Calculated properties

Task: estimate the rev-vdW-DF2 result for a free-standing 2D crystal of orthorhombic GeS (N = 2 layers).
Answer: energy of cleavage 0.49 J/m²

Task: estimate the AM05 result for the (100) surface of CsVAs2Te7 [C2] (15.9 Å film).
Answer: calculated bandgap 0.00 eV

Q: What does DFT (PBE) give for Au substituting for Pt in RuIrPtNiAl4 [Pmmm] (1 in 4)?
A: The electronic density of states near the Fermi level (within about 0.4 eV) is 0.356 states/eV per atom.

Task: estimate the LAK result for the (11-20) surface of Ga2AsSb [P3m1] (10.6 Å film).
Answer: ionization potential (IP) 4.96 eV